DFT results

Formula & Case & Functional & Remark & Segregation energy from its most stable site in bulk NiSi (negative if bound) [eV] \\
\hline
O at an interstitial site of the asymmetric 104° (2 3̄ 5)/(1̄ 0 1̄) grain boundary in NiSi with the MnP structure & site ranked 80 of 156 by stability with a machine-learned interatomic potential (1 = most stable), 0.79 solute atoms/nm² & DFT-r2SCAN & not checked against measurements; may depend on the cell's size & -0.34 \\